DFT results

When palladium incorporated on the aluminum sublattice (Pd_Al) in wurtzite aluminum nitride in P6_3mc (q = -3, n_def = 1 × 10²⁰ cm⁻³, no scattering by free carriers) is calculated with r²SCAN + T-matrix and Boltzmann transport (remark: this method missed its lab check on dopants that give free carriers; the defect's scattering is probably a little low), the mean phonon-defect scattering rate from the force-constant change alone (2 THz) is 0.99 ns⁻¹, the mean phonon-defect scattering rate from the force-constant change alone (3 THz) is 21 ns⁻¹, the mean phonon-defect scattering rate from the force-constant change alone (4 THz) is 28 ns⁻¹, the mean phonon-defect scattering rate from the force-constant change alone (6 THz) is 170 ns⁻¹, the mean phonon-defect scattering rate from the force-constant change alone (8 THz) is 190 ns⁻¹ and the mean phonon-defect scattering rate from the force-constant change alone (12 THz) is 190 ns⁻¹. When strontium incorporated on the silicon sublattice (Sr_Si) in β-silicon nitride (q = -2, Sr relaxed off-site to a vacancy–interstitial-like geometry, no electron–phonon scattering, defect density 1e20 cm⁻³) is calculated with HSE06 (partly with r²SCAN force constants) + T-matrix and Boltzmann transport (remark: the same calculation in r2SCAN missed its lab check on dopants that give free carriers; the defect's scattering is probably a little low; this method makes the pure crystal's conductivity far too high), the mean phonon-defect scattering rate from the force-constant change alone (2 THz) is 1.7 ns⁻¹, the mean phonon-defect scattering rate from the force-constant change alone (3 THz) is 22 ns⁻¹, the mean phonon-defect scattering rate from the force-constant change alone (4 THz) is 90 ns⁻¹, the mean phonon-defect scattering rate from the force-constant change alone (6 THz) is 190 ns⁻¹, the mean phonon-defect scattering rate from the force-constant change alone (8 THz) is 220 ns⁻¹ and the mean phonon-defect scattering rate from the force-constant change alone (12 THz) is 200 ns⁻¹. We ran PBEsol (partly with r²SCAN force constants) + T-matrix and Boltzmann transport on phosphorus incorporated on the oxygen sublattice (P_O) in indium gallium zinc oxide in R3m (ordered model, O site with 3 Ga and 1 Zn neighbors, q = -1, defect density 1e20 cm⁻³, without phonon-carrier scattering) (remark: the same calculation in r2SCAN missed its lab check on dopants that give free carriers; the defect's scattering is probably a little low; the real, disordered material conducts heat much less well) and found that its mean phonon-defect scattering rate from the force-constant change alone (0.5 THz) is 0.14 ns⁻¹ and its mean phonon-defect scattering rate from the force-constant change alone (1 THz) is 3.3 ns⁻¹. We ran HSE06 (partly with r²SCAN force constants) + T-matrix and Boltzmann transport on cadmium incorporated on the gallium sublattice (Cd_Ga) in monoclinic gallia (octahedral Ga position, defect charge -1, N_defect = 1 x 10^20 cm^-3, carrier scattering of phonons omitted) (remark: the same calculation in r2SCAN missed its lab check on dopants that give free carriers; the defect's scattering is probably a little low; the longest shear waves are probably too slow) and found that its mean phonon-defect scattering rate from the force-constant change alone (1 THz) is 0.16 ns⁻¹. We ran r²SCAN + T-matrix and Boltzmann transport on chromium incorporated on the magnesium sublattice (Cr_Mg) in rock-salt magnesia (1×10^20 uncharged defects per cm³, each with 4 unpaired electrons) (remark: this method missed its lab check; leaves out scattering by the defect's spin or reorientation) and found that its mean phonon-defect scattering rate from the force-constant change alone (2 THz) is 720 ns⁻¹, its mean phonon-defect scattering rate from the force-constant change alone (3 THz) is 170 ns⁻¹, its mean phonon-defect scattering rate from the force-constant change alone (4 THz) is 100 ns⁻¹, its mean phonon-defect scattering rate from the force-constant change alone (6 THz) is 54 ns⁻¹, its mean phonon-defect scattering rate from the force-constant change alone (8 THz) is 32 ns⁻¹ and its mean phonon-defect scattering rate from the force-constant change alone (12 THz) is 72 ns⁻¹. When nitrogen incorporated on the oxygen sublattice (N_O) in B4 zinc(II) oxide (q = +1, S = 2/2, without phonon–carrier scattering, n_def = 1×10²⁰ cm⁻³) is calculated with r²SCAN + T-matrix and Boltzmann transport (remark: this method missed its lab check on dopants that give free carriers; the defect's scattering is probably a little low; leaves out scattering by the defect's spin or reorientation; sensitive to a small gap between the defect's levels), the mean phonon-defect scattering rate from the force-constant change alone (1.5 THz) is 10 ns⁻¹, the mean phonon-defect scattering rate from the force-constant change alone (2 THz) is 40 ns⁻¹, the mean phonon-defect scattering rate from the force-constant change alone (3 THz) is 39 ns⁻¹ and the mean phonon-defect scattering rate from the force-constant change alone (4 THz) is 29 ns⁻¹. We ran PBEsol (partly with r²SCAN force constants) + T-matrix and Boltzmann transport on chlorine in an interstitial position (Cl_i) in zinc-blende gallium(III) arsenide in F-43m (q = +1, n_def = 1 × 10²⁰ cm⁻³, no scattering by free carriers) (remark: the same calculation in r2SCAN missed its lab check on dopants that give free carriers; the defect's scattering is probably a little low; from a small supercell, whose images affect the defect strongly; rough, as an atom is too loosely held to be harmonic) and found that its mean phonon-defect scattering rate from the force-constant change alone (0.5 THz) is 0.035 ns⁻¹, its mean phonon-defect scattering rate from the force-constant change alone (1 THz) is 1.2 ns⁻¹, its mean phonon-defect scattering rate from the force-constant change alone (1.5 THz) is 60 ns⁻¹, its mean phonon-defect scattering rate from the force-constant change alone (2 THz) is 66 ns⁻¹, its mean phonon-defect scattering rate from the force-constant change alone (3 THz) is 50 ns⁻¹ and its mean phonon-defect scattering rate from the force-constant change alone (4 THz) is 29 ns⁻¹. We ran HSE06 (partly with r²SCAN force constants) + T-matrix and Boltzmann transport on manganese incorporated on the silicon sublattice (Mn_Si) in 4H-silicon carbide (4H, site Si_k, q = -1, 2S = 4, n_def = 1 × 10²⁰ cm⁻³, no phonon-carrier scattering) (remark: the same calculation in r2SCAN missed its lab check on dopants that give free carriers; the defect's scattering is probably a little low; leaves out scattering by the defect's spin or reorientation; rough, as its electronic state depends on the k-points) and found that its mean phonon-defect scattering rate from the force-constant change alone (2 THz) is 0.65 ns⁻¹, its mean phonon-defect scattering rate from the force-constant change alone (3 THz) is 3.7 ns⁻¹, its mean phonon-defect scattering rate from the force-constant change alone (4 THz) is 14 ns⁻¹, its mean phonon-defect scattering rate from the force-constant change alone (6 THz) is 120 ns⁻¹, its mean phonon-defect scattering rate from the force-constant change alone (8 THz) is 160 ns⁻¹ and its mean phonon-defect scattering rate from the force-constant change alone (12 THz) is 80 ns⁻¹.